Calculated properties

HSE06 predicts that Sr2ScBiO6 [R-3] has an electron effective mass of 0.61 m_0.
mBJ gives trigonal Fe₂SrO₆ [P3̄1m] (remark: not the ground state; doubtful) an electron effective mass of 2.68 m_0.
LDA predicts that monoclinic Zn₂HgSe₃ [Cc] has an electron effective mass of 0.04 m_0.
TPSS predicts that trigonal Ta₂RbNaS₄ [P3̄m1] (remark: doubtful) has an electron effective mass of 0.89 m_0.
HSE06 gives rhombohedral SnHf₂S₃Se₃ [R3] an electron effective mass of 0.53 m_0.
PBEsol predicts that orthorhombic Ta₂AlLuO₈ [Cmmm] has an electron effective mass of 1.16 m_0.
PBEsol gives rhombohedral Zn₂Mg₂CdSe₅ [R3m] an electron effective mass of 0.11 m_0.
r²SCAN+D3(BJ) gives trigonal HfSi₄C₅ [P3m1] an electron effective mass of 0.98 m_0.
r2SCAN gives monoclinic Al₄SiO₈ [C2/m] an electron effective mass of 0.41 m_0.
LDA gives IrSbP [P21/c] an electron effective mass of 0.52 m_0.
PBEsol gives PdGa2F6 [Fm-3m] an electron effective mass of 1.37 m_0.
r²SCAN+D3(BJ) predicts that AgAuAl2O4 [P-6m2] has an electron effective mass of 0.56 m_0.